DFT results

crystal & space group & functional & G [GPa] & elastic modulus [GPa] & Poisson ratio (ν) & ρ [g/cm³] & bulk modulus (K) [GPa] & universal elastic anisotropy index & experiment \\
\hline
Li$_8$N$_2$Te & I4$_1$md & r2SCAN meta-GGA & 39.6 & 94.0 & 0.19 & 2.68 & 50.1 & 0.02 & - \\
La2Ni3InSi4 & P-4m2 & r2SCAN meta-GGA & 63.5 & 162 & 0.27 & 6.51 & 118 & 0.13 & - \\
Pd$_{21}$Ge$_8$ & I4$_1$/a & r2SCAN meta-GGA & 33.4 & 93.9 & 0.41 & 10.8 & 168 & 1.6 & density = 10.92 g/cm³ (Pt8Al21 type) \\
C17H14N2O & P-1 & r²SCAN+rVV10 & 3.8 & 10.4 & 0.36 & 1.35 & 11.6 & 2.5 & - \\
SrNiP & Cmce & r2SCAN meta-GGA & 38.6 & 99.3 & 0.29 & 4.80 & 73.7 & 2.3 & - \\
Sc$_4$C$_2$BiSb & P$\bar{6}$m2 & r2SCAN meta-GGA & 57.6 & 145 & 0.26 & 6.03 & 101 & 0.11 & - \\
BaLaCuTe$_2$Se & Cmcm & r²SCAN+rVV10 & 25.4 & 64.0 & 0.26 & 6.08 & 44.1 & 0.33 & - \\
ScZr2NbZn8 & R3m & r2SCAN meta-GGA & 69.4 & 173 & 0.25 & 7.25 & 115 & 0.00 & - \\
LaZn$_3$In & Cmme & r2SCAN meta-GGA & 40.9 & 103 & 0.26 & 7.12 & 72.6 & 0.50 & - \\
RbNbO3 & P-1 & r2SCAN meta-GGA & 21.6 & 55.9 & 0.29 & 4.30 & 39.5 & 1.5 & - \\
Sc$_3$TeS & P2$_1$/m & r2SCAN meta-GGA & 42.9 & 109 & 0.27 & 4.61 & 76.8 & 0.56 & - \\
Y$_8$GeTe$_4$S$_3$ & R$\bar{3}$m & r²SCAN+rVV10 & 47.8 & 119 & 0.24 & 5.68 & 77.3 & 1.0 & - \\
PtSnTe & Pca2$_1$ & r2SCAN meta-GGA & 60.2 & 152 & 0.26 & 10.5 & 106 & 0.21 & - \\
Sr$_2$ZrTe$_4$ & Pbam & r²SCAN+rVV10 & 18.6 & 48.0 & 0.29 & 5.28 & 37.8 & 0.54 & - \\
Ag$_3$CuRh$_2$O$_6$ & C2/m & r2SCAN meta-GGA & 38.0 & 105 & 0.39 & 7.68 & 151 & 4.2 & - \\
ZrTi$_5$Co$_4$ & P4/mmm & r2SCAN meta-GGA & 74.7 & 190 & 0.27 & 6.43 & 139 & 0.13 & - \\